DFT results

According to r2SCAN, Sr4V2O9 in #165 has a V/N of 14.2 Å³/atom.